First-principles data

crystal & symmetry & case & method & remark & result & experiment \\
\hline
NbScMg$_2$O$_6$ & R3 & - & r2SCAN+D3(BJ) & doubtful: it includes the strain energy of another functional's geometry & formation energy per atom -3.23 eV/atom & - \\
SnInNaF$_6$ & P312 & - & DFT-r2SCAN & - & softest optical mode frequency at q = 0 (negative if unstable) 47.98 1/cm; ⟨ε$_∞$⟩ 2.401; directionally averaged long-wavelength refractive index 1.549; birefringence n$_∥$ − n$_⊥$ relative to the optic axis 0.024 & - \\
ferroelectric orthorhombic hafnium dioxide & - & -1% uniaxial deformation along [010] & DFT-r2SCAN & - & lattice constant a 5.239 Å; unit-cell edge length b 4.958 Å; lattice parameter c 5.049 Å; D$_{calc}$ 10.66 g/cm³; mean nearest-neighbour distance 2.047 Å; shortest Hf–neighbor distance in the first coordination shell 2.018 Å & unstrained HfO2 (phase not stated): density 10.2 g/cm³ \\
Bi$_2$BaS$_3$O$_3$ & Cm & - & TASK & doubtful & directionally averaged hole effective mass (harmonic mean) 2.163 mₑ & - \\